According to SevenNet-0 (machine-learned potential), ZrAl$_{2}$SrO$_{6}$ in R32 has a formation energy from the elements of -3.02 eV atom⁻¹.
At the PBE level, Bi$_{2}$Sn$_{2}$Te$_{5}$ in Cm (remark: doubtful: it includes the strain energy of another functional's geometry) shows a formation energy from the elements of -0.20 eV atom⁻¹.
At the PBEsol level, Sr2FeWO6 in Fm-3m shows a formation energy from the elements of -2.47 eV atom⁻¹.
According to PET-MAD-S 1.6 (machine-learned potential), WVCN in Pmn2$_{1}$ has a formation energy from the elements of -0.68 eV atom⁻¹.